Calculated properties

* amorphous indium zinc oxide with an atomic In:Zn ratio of 1:5, O atom (neighbours Zn at 1.88 Å (which has 4 O), Zn at 1.92 Å (4 O), In at 2.09 Å (5 O)), quenched sample no. 1, free of defects, convolved with a 1 eV broadening function, energies calibrated on the observed peak of ZnO: LAK with a full core hole on r2SCAN geometries (remark: not checked against measurements; a learned potential made the glass) O K-edge absorption cross section at the 1st of 5 peaks 0.83 Mb, O K-edge absorption cross section at the 2nd of 5 peaks 0.68 Mb, oxygen K-edge X-ray absorption cross section at peak 3 of 5 0.55 Mb, maximum cross-section of the 4th of 5 peaks in the O K-edge absorption spectrum 0.41 Mb, maximum cross-section of the 5th of 5 peaks in the O K-edge absorption spectrum 0.44 Mb